Calculated properties

HSE06 gives Ba3CaSe4 (Pm-3m) (remark: doubtful: it includes the strain energy of another functional's geometry) an E_mix (ref. BaSe and CaSe, both Fm-3m) of 72.65 meV atom⁻¹.